Simulation summary

Ca2EuO3 (space group P-3m1) by r²SCAN+U → divalent-to-trivalent valence transition energy 0.98 eV per ion, volume contraction on going from the divalent to the trivalent state 4.3 %
Eu4IrPt3 (space group Pmm2) by r²SCAN+U → divalent-to-trivalent valence transition energy 0.19 eV per ion, volume contraction on going from the divalent to the trivalent state 12.1 %
Eu2RhSi (space group Amm2) by r²SCAN+U → divalent-to-trivalent valence transition energy 0.55 eV per ion, volume contraction on going from the divalent to the trivalent state 13.3 %
AsCuEu (space group P63/mmc) by r²SCAN+U → divalent-to-trivalent valence transition energy 0.87 eV per ion, volume contraction on going from the divalent to the trivalent state 9.3 %
Eu3LiN2 (space group P-3m1) by r²SCAN+U → divalent-to-trivalent valence transition energy -0.01 eV per ion, volume contraction on going from the divalent to the trivalent state 12.9 %
Eu2PH (space group R-3m) by r²SCAN+U → divalent-to-trivalent valence transition energy 0.81 eV per ion, volume contraction on going from the divalent to the trivalent state 15.8 %
Eu2OP2Sr2 (space group I4/mmm) by r²SCAN+U → divalent-to-trivalent valence transition energy 1.15 eV per ion, volume contraction on going from the divalent to the trivalent state 5.6 %
EuPdAs (space group P63/mmc) by r²SCAN+U → divalent-to-trivalent valence transition energy 0.48 eV per ion, volume contraction on going from the divalent to the trivalent state 9.6 %